formula	symmetry	system	theory	lowest optical phonon at the zone centre (negative if imaginary) [cm⁻¹]
BaAg$_2$SiSe$_4$	I-42m, No. 121	+1.5% biaxial strain in the (001) plane, other dimensions held	HISS	22.18